First-principles data

S-phase Al₂CuMg was studied in TASK (remark: not checked against measurements), where its ballistic conductance per area (across the (001) plane) equals 0.677 ×10¹⁵ S/m², its ballistic conductance per area (across the (100) plane) equals 0.600 ×10¹⁵ S/m², its ballistic conductance per area (across the (010) plane) equals 0.487 ×10¹⁵ S/m², its ballistic conductance per area (across the (110) plane) equals 0.598 ×10¹⁵ S/m², its ballistic conductance per area (across the (101) plane) equals 0.652 ×10¹⁵ S/m² and its ballistic conductance per area (across the (011) plane) equals 0.641 ×10¹⁵ S/m².
Within DFT-r2SCAN, D022 VNi₃ [#139] (r2SCAN-optimized geometry) is found to have a ballistic conductance per area (across the (001) plane) of 0.634 ×10¹⁵ S/m², a ballistic conductance per area (across the (100) plane) of 0.589 ×10¹⁵ S/m², a ballistic conductance per area (across the (110) plane) of 0.627 ×10¹⁵ S/m², a ballistic conductance per area (across the (101) plane) of 0.599 ×10¹⁵ S/m² and a ballistic conductance per area (across the (111) plane) of 0.631 ×10¹⁵ S/m².
vanadium iridium boride (V₂IrB₂) [#58] (r2SCAN-optimized geometry with lattice parameters c < a < b) was studied in LAK, where its ballistic conductance per area (across the (001) plane) equals 0.669 ×10¹⁵ S/m², its ballistic conductance per area (across the (100) plane) equals 0.440 ×10¹⁵ S/m², its ballistic conductance per area (across the (010) plane) equals 0.527 ×10¹⁵ S/m², its ballistic conductance per area (across the (110) plane) equals 0.459 ×10¹⁵ S/m², its ballistic conductance per area (across the (101) plane) equals 0.637 ×10¹⁵ S/m² and its ballistic conductance per area (across the (011) plane) equals 0.661 ×10¹⁵ S/m².
MgNiGe [Pnma] (r2SCAN structure, axes b < a < c) was studied in DFT-PBEsol, where its ballistic conductance per area (across the (111) plane) equals 0.587 ×10¹⁵ S/m².
palladium arsenide (Pd₂As) [#36] (structure optimized with r2SCAN, axes chosen so that b > c > a) was studied in DFT-HSE06, where its ballistic conductance per area (across the (001) plane) equals 0.263 ×10¹⁵ S/m², its ballistic conductance per area (across the (100) plane) equals 0.274 ×10¹⁵ S/m², its ballistic conductance per area (across the (010) plane) equals 0.273 ×10¹⁵ S/m², its ballistic conductance per area (across the (110) plane) equals 0.273 ×10¹⁵ S/m², its ballistic conductance per area (across the (101) plane) equals 0.272 ×10¹⁵ S/m² and its ballistic conductance per area (across the (011) plane) equals 0.271 ×10¹⁵ S/m².
Within DFT-r2SCAN, lanthanum aluminum silicide (LaAlSi₂) [#164] (r2SCAN-optimized geometry) is found to have a ballistic conductance per area (across the (0001) plane) of 0.126 ×10¹⁵ S/m², a ballistic conductance per area (across the (10-10) plane) of 0.384 ×10¹⁵ S/m², a ballistic conductance per area (across the (11-20) plane) of 0.393 ×10¹⁵ S/m² and a ballistic conductance per area (across the (10-11) plane) of 0.364 ×10¹⁵ S/m².
Pt2Mo-type VNi₂ [#71] (r2SCAN-relaxed structure, a < b < c) was studied in DFT-r2SCAN, where its ballistic conductance per area (across the (001) plane) equals 0.596 ×10¹⁵ S/m², its ballistic conductance per area (across the (100) plane) equals 1.49 ×10¹⁵ S/m², its ballistic conductance per area (across the (010) plane) equals 1.15 ×10¹⁵ S/m², its ballistic conductance per area (across the (110) plane) equals 1.37 ×10¹⁵ S/m², its ballistic conductance per area (across the (101) plane) equals 1.42 ×10¹⁵ S/m² and its ballistic conductance per area (across the (011) plane) equals 1.06 ×10¹⁵ S/m².
lanthanum vanadium nitride (La₃V₂N₆) [#139] (r2SCAN-optimized geometry) was studied in r2SCAN + spin-orbit coupling, where its ballistic conductance per area (across the (001) plane) equals 0.0653 ×10¹⁵ S/m², its ballistic conductance per area (across the (100) plane) equals 0.284 ×10¹⁵ S/m², its ballistic conductance per area (across the (110) plane) equals 0.301 ×10¹⁵ S/m², its ballistic conductance per area (across the (101) plane) equals 0.279 ×10¹⁵ S/m² and its ballistic conductance per area (across the (111) plane) equals 0.298 ×10¹⁵ S/m².